Computed values

Formula & Symmetry & Theory & Result \\
\hline
Fe3CoNi2 & P4/mmm & MACE-MPA-0 (machine-learned potential) & formation energy per atom -0.01 eV per atom \\
antifluorite Mg$_{2}$C & - & DFT-LDA & V/N 13.1 A^3/atom \\